Calculated properties

1. one gold atom adsorbed on a 1T-phase SnS₂ monolayer: transition-state theory on rev-vdW-DF2 with r2SCAN+rVV10's prefactor (remark: the same calculation in r2SCAN+rVV10 missed its lab check on barriers) rate per path of hopping in the easiest direction (25 °C) 310 s⁻¹, rate per path of hopping in the easiest direction (100 °C) 36000 s⁻¹, rate per path of hopping in the easiest direction (250 °C) 8.3e+06 s⁻¹, rate per path of hopping in the easiest direction (400 °C) 1.7e+08 s⁻¹
2. bilayer of GaSe-type Ga2SSe (S-Ga-Ga-Se from the bottom) on GaSe-type Ga2SSe (Se-Ga-Ga-S from the bottom) midway between AbbA BccB and AbbA CaaC stacking, atomic planes listed from the bottom, A/B/C for anions and a/b/c for cations: rev-vdW-DF2 (remark: not checked against measurements; sensitive to the choice of valence shells) energy relative to AbbA BccB stacking 15.42 meV per unit cell, interlayer spacing between the facing atomic planes 3.215 Å
3. ferroelectric orthorhombic hafnium(IV) oxide, yttrium–yttrium defect pair (Y_Hf–Y_Hf), charge -1, spin 1/2, about C1 symmetry, nucleus: Hf with 7 O at 2.03 to 2.28 Å, 4.51 Å from the atom with the most spin: r2SCAN on HSE06 geometries (remark: this charge is never the stable one; the electron may be partly the host's own; the isotropic part lacks core polarization) isotropic ¹⁷⁷Hf hyperfine coupling a 1.47 MHz, axial ¹⁷⁷Hf hyperfine coupling b (A∥ = a + 2b) 2.21 MHz
4. monoclinic zirconium(IV) oxide [P2₁/c], manganese replacing zirconium, charge -1, spin 2, about C1 symmetry, nucleus: Zr with 7 O at 2.06 to 2.31 Å, 3.3 Å from the atom with the most spin: r2SCAN on HSE06 geometries (remark: hardly checked against measurements for such a metal; the isotropic part lacks core polarization; in a test radical the isotropic part was over 25% off the all-electron value) axial ⁹¹Zr hyperfine coupling b (A∥ = a + 2b) -0.32 MHz
5. pristine cobalt (0001) substrate, C atom (in CH3Al; bonded to 3 H and Al) of reacted AlMeCl2 (split into CH3Al (on Co) and 2 × Cl (on Co)), adsorbed at an areal density of 1.19/nm²: r2SCAN+rVV10 (remark: other products may be lower) bond length C-H 1.09 Å, bond length C-Al 1.94 Å, height above the adsorbate-free surface's top heavy atom 3.9 Å
6. amorphous mixed oxide of indium, gallium and zinc in the atomic proportions 1:4:1, Zn atom (bonded to 4 O at 1.96 to 2.00 Å) (the lower in coupling of 2 such), quenched structure 3, no defects: LAK on r2SCAN geometries (remark: such values missed their lab check; a learned potential made the glass) quadrupole coupling C_Q of ⁶⁷Zn 18.2 MHz
7. amorphous mixed oxide of indium, gallium and zinc in the atomic proportions 2:3:1, O atom (neighbours Ga at 1.89 Å (which has 4 O), Zn at 2.02 Å (4 O), Zn at 2.04 Å (4 O), In at 2.13 Å (5 O); 2.64 Å from the defect) at an O vacancy (charge +2; the missing O was bonded to 2 In and 2 Ga; nearest metals Ga at 2.2 Å, In at 2.4 Å, In at 2.5 Å, Ga at 3.0 Å and Ga at 3.3 Å), broadened by 1 eV, energy scale aligned to the experimental peak of ZnO: LAK with a full core hole on r2SCAN geometries (remark: not checked against measurements; a learned potential made the glass) peak cross-section of the O K-edge absorption (1st of 2 peaks) 1.29 Mb, peak cross-section of the O K-edge absorption (2nd of 2 peaks) 0.37 Mb
8. In diffusion along the Σ5 (210)[001] symmetric tilt grain boundary in fcc Ir: GGA-PBEsol (remark: the same calculation in r2SCAN missed its lab check) activation energy including any defect formation (along [001]) 3.31 eV, activation energy including any defect formation (along [1-20]) 3.46 eV, activation energy in the easiest direction minus the bulk's -0.97 eV, activation energy in the easiest direction minus the bulk's, plus the segregation energy -2.15 eV
9. InGaZnO₄ (amorphous), O vacancy with one H 4.1 Å away (charge 0; as H on metal; the missing O was bonded to 2 In, 1 Ga and 1 Zn; the metals nearest to the vacant site are In at 1.9 Å, In at 2.1 Å, Zn at 2.2 Å, Ga at 3.3 Å and Ga at 3.4 Å): LAK on r2SCAN geometries (remark: not checked against measurements; a learned potential made the glass; it may ionize in a larger cell; this form is never the stable one in HSE06) standard deviation of the whole ESR pattern from In, Ga and H hyperfine splittings 375.9 mT, standard deviation of the whole ESR pattern from In, Ga and H hyperfine splittings (without the nucleus that adds most) 37.5 mT, participation ratio of the spin (as a share of a cell of about 170 atoms) 0.044
10. InGaAs2, recoiling As atom, CuAu-ordered zinc blende structure, bonded to 2 Ga and 2 In, 144-atom cell at 0 K, kicked along [1 -0.47 -0.69], 56° from pointing at a bonded neighbour, on a line that passes 1.2 Å from the In atom 4.8 Å ahead, one trajectory after a recoil of 13.1 eV: r²SCAN (remark: not checked against measurements) potential energy over the perfect crystal's (at the trajectory's highest frame) 10.15 eV
11. amorphous InZnO_x (In/Zn = 1/3), O atom (bonded to 2 In and 2 Zn; 3.14 Å from the defect) at an O vacancy holding two H (charge +2; as one H on metal and a hydroxyl; the missing O was bonded to 3 In and 1 Zn; nearest metals Zn at 1.7 Å, In at 2.0 Å, In at 2.6 Å, In at 3.0 Å and In at 3.6 Å): r²SCAN (remark: not checked against measurements; a learned potential made the glass; without the cell's charged background, about 0.2 eV higher per unit of positive charge; with the core hole its sign may differ) initial-state O 1s binding-energy shift (relative to its element's mean in the defect-free film) -0.04 eV, initial-state O 1s binding-energy shift (relative to the same atom without the defect) 0.00 eV
12. Ge dangling bond backed by Si_2Ge, with added Cl, in the interface region of SiO₂ on a strain-relaxed Si₀.₅Ge₀.₅(001) substrate, 0.5 Å deep in Si₀.₅Ge₀.₅, measured from interface 2: HSE (remark: one site in one model) net spin moment (charge state 0) 0.00 μB, length of the Cl atom's shortest bond, to Ge (charge state 0) 2.172 Å, intrinsic atomic orbital (IAO) charge of the Cl atom (charge state 0) -0.29 e
13. amorphous mixed oxide of indium, gallium and zinc in the atomic proportions 2:1:3, Zn atom (neighbours O at 1.92, 1.92 and 2.03 Å; H at 1.70 Å; nearest metal Ga at 2.96 Å; 1.7 Å from the defect) at an O vacancy holding one H (charge -1; as H on metal; the missing O was bonded to 2 In and 2 Zn; nearest metals Zn at 1.8 Å, Zn at 1.9 Å, In at 2.4 Å, In at 3.1 Å and Zn at 3.5 Å): LAK on r2SCAN geometries (remark: such values missed their lab check; a learned potential made the glass; the structure isn't a minimum in HSE06; it may ionize in a larger cell; metals trap two of the electrons, and in HSE06 such forms are almost never as stable as charge +1) quadrupole coupling C_Q of ⁶⁷Zn 23.2 MHz, field-gradient asymmetry η 0.61
14. LaF₃(0001) surface, ligand transfer F* + HCOOH → HCOO* + HF, which hands HCOO to a top La atom (originally bonded to 9 F), 1.33 nm² supercell: r2SCAN+rVV10 (remark: the saddle may be that of another motion) Bader charge of the reacting La atom at the transition state 2.38 e, Bader charge of the reacting F atom at the transition state -0.77 e, Bader charge of the reacting H atom at the transition state 0.72 e, Bader charge of the reacting O atom at the transition state -1.27 e
15. luzonite Ga₀.₇₅Al₀.₂₅As, molybdenum replacing gallium, chemically ordered alloy: r²SCAN Bader charge of the Mo atom (defect charge +1) 0.96 e, Bader charge of the Mo atom (defect charge -1) 0.69 e
16. adsorbate-free rutile-type SnO₂(110), ordered monolayer of the thiol C11H22S (R-SH → RS* + H*, R = undec-10-enyl, H* on a surface anion): BEEF-vdW on rev-vdW-DF2 geometries (remark: this kind of calculation missed its lab check; sensitive to the slab's thickness) packing density with the lowest energy per molecule (out of 2.33, 3.11 and 4.66) 2.33 molecules/nm²
17. GaN (0001) slab carrying 0.75 Cl per top Ga, ligand transfer Cl* + Hhfac → hfac* + HCl, which hands hfac to a top Ga atom (originally bonded to 3 N and 2 Cl), 1.05 nm² supercell: RPBE//r2SCAN+rVV10 (remark: r2SCAN+rVV10 missed its lab check on barriers; a higher saddle may lie on the way; a lower path may exist; other bonds change too; the polar slab has an unscreened field) reverse barrier (from the adsorbed products) 0.35 eV
18. GaAl7N8 [Cm], Be on Ga's site, an ordered alloy: DD-RSH-CAM (remark: a further charge may be stable; this method missed its lab check) highest stable charge 1 e
19. gas-phase reaction LaCl₃(C5H5N) → LaCl₂(C5H5N) + Cl, py: pyridine: B2GP-PLYP-D3(BJ)//ωB97X-D3(BJ) (remark: not checked against measurements) bond dissociation energy at 0 K 5.10 eV
20. diffusion of the pair of substitutional Co and a vacancy on Ni sites along the (110) twin boundary in MnP-type NiSi: RPBE (remark: not checked against measurements) segregation energy from the same defect in bulk NiSi (negative if bound) -0.40 eV
21. second intermediate in the aqueous cleavage of the Ge-O bond of Ge(OH)3-OSiH3 (a cluster model of SiGe's oxide) by HF, 2 further explicit waters, etchant at 1 mol/L, associative path; at this point: adduct: B3LYP-D4/C-PCM Ge-O distance (bond to the leaving group) 2.003 Å, Ge-F distance (new bond) 1.842 Å, angle between the new bond and the bond to the leaving group 178 degrees
22. Al6 cluster adsorbed on clean InP(110), best structure from the search, no reaction with the substrate: rev-vdW-DF2 (remark: the same calculation in r2SCAN+rVV10 missed its lab check; may include a change of the surface itself; the intact adatom is only metastable; rests on an intact structure that is metastable against reacting with the surface; the flat form isn't level) binding energy per atom against isolated adatoms (positive if bound) 0.44 eV, energy to detach one atom as an isolated adatom 0.57 eV
23. gaseous SbCl, name: antimony monochloride: binary-encounter-Bethe (BEB) theory on Hartree-Fock orbitals with an ωB97M-V threshold (remark: this method missed its lab check) peak total electron-impact ionization cross section 8.24 Å²
24. tantalum(III) nitride (TaN) [P6̄m2], iron diffusion by exchange with a vacancy, on the Ta sublattice, in a pair with one Ta vacancy: RPBE on r2SCAN geometries (remark: the same calculation in r2SCAN missed its lab check) activation energy of diffusion at a fixed vacancy concentration 2.59 eV